DFT results

With PET-OMat-S (machine-learned potential), we obtain for a lead substitutional on copper in delafossite YCuO$_2$ (space group R$\bar{3}$m) (1 of 7 replaced) a ΔE$_{sub}$ of 0.85 eV. Calculations on a gallium substitutional on germanium (7-fold site) in TaBGe$_2$ (space group P3m1) (1 of 18 replaced) with LAK (remark: doubtful: it includes the strain energy of another functional's geometry) yield a ΔE$_{sub}$ of 0.09 eV. Calculations on a carbon substitutional on nitrogen (site 7 of 8) in GeSi$_5$N$_8$ (space group Pm) (1 of 16 replaced) with SevenNet-0 (machine-learned potential) yield a ΔE$_{sub}$ of 3.26 eV. With r2SCAN, we obtain for a phosphorus substitutional on tellurium (site 1 of 4) in MoTe$_4$Br (space group P$\bar{1}$) (1 of 16 replaced) (remark: doubtful: it includes the strain energy of another functional's geometry) a ΔE$_{sub}$ of 1.01 eV. With PET-OMat-S (machine-learned potential), we obtain for a sodium substitutional on strontium in SrCaTi$_2$O$_6$ (space group I$\bar{4}$2m) (1 of 4 replaced) a ΔE$_{sub}$ of 3.95 eV. With MACE-MPA-0 (machine-learned potential), we obtain for a bismuth substitutional on tin in Mg$_2$SnSe$_3$ (space group Immm) (1 of 5 replaced) a ΔE$_{sub}$ of 0.55 eV. With PET-OMat-S (machine-learned potential), we obtain for Si substituting for Al (site 1 of 2) in Ga2AlAs3 (space group P1) (1 in 4) a ΔE$_{sub}$ of 1.30 eV. Calculations on a tellurium substitutional on bromine in SrHBr (space group P4/nmm) (1 of 16 replaced) with PBE yield a ΔE$_{sub}$ of 2.92 eV.